Compound, Space group, Method, States at the Fermi level [per eV per atom]
YbAgSb, Pnma, DFT (r2SCAN), 0.31
Ba2YbInSe5, "Cmc21, No. 36", r²SCAN+rVV10, 0.17
BaAgZnGa2, "I-4m2, No. 119", DFT (r2SCAN), 0.53
Y2GaSnGe, Pmmn, DFT (r2SCAN), 0.44
TaNb, Cmmm, DFT (r2SCAN), 1.34
La4CoSnSb, "Cmcm, No. 63", DFT (r2SCAN), 0.46
UAsTe, "I4/mmm, No. 139", DFT (r2SCAN), 0.67
BaIrCuZn, "R3m, No. 160", DFT (r2SCAN), 0.50
Ti2VNi, "P4/mmm, No. 123", DFT (r2SCAN), 1.02
Ca8Sb5P, I-4, r²SCAN+rVV10, 0.64
Ag6(BO4)(SO4), I41/amd, DFT (r2SCAN), 0.28
ScNi4Ga2Al, "R-3m, No. 166", DFT (r2SCAN), 0.47
Zr10Bi7, "P-31m, No. 162", DFT (r2SCAN), 0.62
Ba4Rh, "Cmce, No. 64", r²SCAN+rVV10, 0.72
MgMoNi6, "P4/mmm, No. 123", DFT (r2SCAN), 0.24
Ca3Cu6P5, "Pmmn, No. 59", DFT (r2SCAN), 0.30
Ag4S2F3, C2/c, DFT (r2SCAN), 0.26
FeNbN, P4/nmm, DFT (r2SCAN), 0.28
LaMg3Co8, "R3m, No. 160", DFT (r2SCAN), 0.80
Sr3Ga2Al3, "P63/mmc, No. 194", DFT (r2SCAN), 0.38
NbPt5Al, P4/mmm, DFT (r2SCAN), 0.22
V12MnSi3, Pmmm, DFT (r2SCAN), 0.86
FeCoP6, "C2/m, No. 12", DFT (r2SCAN), 0.052
Mn3Pd5, P4/mmm, DFT (r2SCAN), 0.25